Task: estimate the LAK on r²SCAN geometries result for an In atom (neighbours O at 2.05, 2.07, 2.25, 2.33, 2.42 and 2.45 Å; nearest metal Ga at 3.09 Å; 3.94 Å from the defect) at an O vacancy (charge +1; the missing O was bonded to 2 In and 1 Ga; nearest metals Ga at 1.8 Å, In at 2.1 Å, In at 2.3 Å, In at 3.2 Å and Ga at 3.3 Å) in In-Ga-O in the amorphous phase (In:Ga at. ratio 2:1) (remark: not checked against measurements; a learned potential made the glass; the structure isn't a minimum in HSE06; it may ionize in a larger cell; the isotropic part lacks core polarization; this form is never the stable one in HSE06).
Answer: ¹¹⁵In Fermi contact hyperfine coupling 128 MHz, ¹¹⁵In A-tensor principal value (smallest by absolute value) 128 MHz, ¹¹⁵In hyperfine coupling tensor principal component (intermediate in magnitude) 128 MHz and strongest principal hyperfine coupling to the indium-115 nucleus 129 MHz

Task: estimate the HSE06 result for interstitial H (charge 0; as H on metal; nearest metals Zn at 1.8 Å, Zn at 1.9 Å, Zn at 2.8 Å, Zn at 3.1 Å and Ga at 3.3 Å) in Ga-Zn-O in the amorphous phase (Ga:Zn at. ratio 2:1) (remark: not checked against measurements; a learned potential made the glass).
Answer: energy relative to the mean of the two neighbouring charge states, positive if this form is never stable, counting only the hydride at -1 2.06 eV